{"compound": "amorphous Si3N4 at surface coverages of 4.3 nm⁻² for NH2 and 4.3 nm⁻² for NH", "system": "band of the Si-N stretch of NH bonded to two Si (mixed with the rock of NH2 bonded to Si; bend of NH bonded to two Si; one mode per cell), simulation cell of 1.2 nm²", "method": "r²SCAN+rVV10", "remark": "one small patch, and a learned potential made the glass; less sure, as it couples to atoms that were held", "share of the named motion in the band [%]": 27}
{"compound": "(101) facet of SiO2 (α-cristobalite) terminated by NH2 at an areal density of 4.9 nm⁻²", "system": "band of the bend of NH bonded to Hf and Si (one mode per cell) at the reacting site after the step N-H* + Hf(NEtMe)4 → N-Hf(NEtMe)3* + HNEtMe, simulation cell of 1.6 nm²", "method": "r²SCAN+rVV10", "remark": "one of several forms of this termination; the product may have lower forms", "share of the named motion in the band [%]": 63}
{"compound": "hydroxylated monoclinic HfO2(-111), with 2.3 terminal OH and 2.3 bridging OH per nm²", "system": "band of the skeletal bend at C bonded to C and two O (mixed with the skeletal bend at C bonded to C and three F; the lower in wavenumber of 2 such; one mode per cell) at the reacting site after the step OH* + CF3COOH → O2CCF3* + H2O, 1.3 nm² cell", "method": "r²SCAN+rVV10", "remark": "the product may have lower forms", "share of the named motion in the band [%]": 67}
{"compound": "otherwise hydrogen-saturated 2×1 silicon (001) surface", "system": "band of the rock of SiH2 bonded to Cl and Sn (one mode per cell) at the reacting site after the step SiH2Cl2(g) → SiH2Cl* + Cl* (at the two atoms of one dimer (bare Si and bare Sn)), simulation cell of 2.4 nm²", "method": "r²SCAN+rVV10", "remark": "the product may have lower forms", "share of the named motion in the band [%]": 78}
{"compound": "hydroxylated α-Al2O3(0001) slab bearing 15.3 bridging OH per square nanometer of surface", "system": "band of the bend of OH bonded to two Al (mixed with the Al-O stretch of OH bonded to two Al; the 4th highest in wavenumber of 4 such; one mode per cell) at the reacting site after the step O-H* + O-MoF5* → (O)2MoF4* + HF (earlier: MoF6 binds at O-H and loses F as HF), simulation cell of 1.4 nm²", "method": "r²SCAN+rVV10", "remark": "the product may have lower forms; less sure, as it couples to atoms that were held", "share of the named motion in the band [%]": 45}
{"compound": "AlN(10-10) slab with a single H adsorbed on every top-layer N and a single NH2 on every top-layer Al", "system": "band of the bend of NH bonded to Al and Hf (the higher in wavenumber of 2 such; one mode per cell) at the reacting site after the step N-H* + Hf(NEtMe)4 → N-Hf(NEtMe)3* + HNEtMe, simulation cell of 0.9 nm²", "method": "r²SCAN+rVV10", "remark": "noisy force constants; the product may have lower forms", "share of the named motion in the band [%]": 71}
{"compound": "clean Ge(001)-(2×1) surface", "system": "band of the twist of SiH2 bonded to Ge and Si (mixed with the rock of SiH3 bonded to Si; wag of SiH2 bonded to Ge and Si; one mode per cell) at the reacting site after the step Si2H6(g) → Si2H5* + H* (at neighbouring atoms of two dimers in one row (bare Ge and bare Ge)), simulation cell of 2.6 nm²", "method": "r²SCAN+rVV10", "remark": "the product may have lower forms", "share of the named motion in the band [%]": 45}
{"compound": "H-terminated 4H-SiC(0001) (one H per surface Si atom)", "system": "band of the Hf-Cl stretch of Cl bonded to Hf (mixed with the motion of the slab's own bonds; 2 modes per cell) at the reacting site after the step Si-H* + HfCl4 → Si-HfCl3* + HCl, simulation cell of 1.0 nm²", "method": "r²SCAN+rVV10", "remark": "the product may have lower forms; less sure, as it couples to atoms that were held", "share of the named motion in the band [%]": 74}